| Formula | Space group | Case | Method | Result |
|---|---|---|---|---|
| Na2Sr(SO4)2 | R-3m | - | HSE06 | calculated bandgap 7.4 eV |
| orthorhombic La2IrSi | Cmc2_1 | - | r2SCAN | net spin moment 0.0 μB/atom |
| monoclinic Tl2RaBaO5 | Cc | - | r2SCAN | atomic volume 19 Å³ per atom |
| trigonal MnCrNbO6 | P312 | - | HSE06 | calculated bandgap 2.0 eV |
| rhombohedral PdZrF6 | R-3 | compare: mixture | RPBE | RPBE equilibrium volume 19.35 Å³ per atom; RPBE enthalpy of formation ΔHf at 0 K -2.679 eV atom⁻¹; maximum local magnetic moment (RPBE) 1.43 μ_B |
| orthorhombic ThTi2N4 | Pnma | - | r2SCAN | calculated density 6.58 g/cm^3; formation energy with respect to competing phases -77 meV/atom; energy of cohesion 6.76 eV atom⁻¹ |
| hexagonal Ti2PbN | P6_3/mmc | - | r2SCAN | net spin moment 0.0 μB/atom |
| tetragonal Sc2RuIn | P4/mmm | - | PBE | calculated density 6.46 g/cm^3; formation energy with respect to competing phases -98 meV/atom; energy of cohesion 4.90 eV atom⁻¹; density of states at the Fermi energy 0.36 per eV per atom |
| monoclinic LiAc2TaO6 | P2_1/c | - | HSE06 | net spin moment 0.0 μB/atom |
| cubic TcNiAl2 | Fm-3m | - | the learned potential PET-OMATPES, at its own relaxed structure and not DFT's | volume V after geometry optimisation with a machine-learned force field 12.78 Å³ per atom; formation energy from a machine learning potential at its own optimized geometries -0.538 eV atom⁻¹; machine-learned force field energy above the hull of competing phases at MLFF-optimised geometries 49 meV/atom |
| monoclinic Ba5As2Te2 | C2/m | - | HSE06 | calculated bandgap 1.5 eV |
| KFeS2 | C2/c | - | r2SCAN | energy gain ΔE of the lowest spin order identified, collinear or noncollinear, vs. the candidate's own order 0.0 meV per magnetic atom; stabilisation energy of non-collinear magnetic order at fixed crystal structure 0.0 meV per magnetic atom; stabilisation energy of non-collinear magnetic order with respect to the lowest-energy collinear order 0.0 meV per magnetic atom; energy gain of noncoplanar order over the lowest coplanar or collinear state 0.0 meV per magnetic atom; magnetization allowing for noncollinear spins 0.00 T; net moment per magnetic atom from an unconstrained noncollinear calculation 0.00 μ_B |